Calculations on trigonal AlGa4LuP6 (space group P3m1, trigonal) with r²SCAN+SOC yield a mean electron mass of 0.93 m_e. With r²SCAN, we obtain for tetragonal Sn2SrCa2O7 (space group I4/mmm, tetragonal) a mean electron mass of 0.36 m_e. Calculations on triclinic Zn6Se2Te3S (space group P1, triclinic) with PBEsol yield a mean electron mass of 0.10 m_e. Calculations on Ag2Mg2In2TeSe5 (space group P1) with r²SCAN yield a mean electron mass of 0.13 m_e.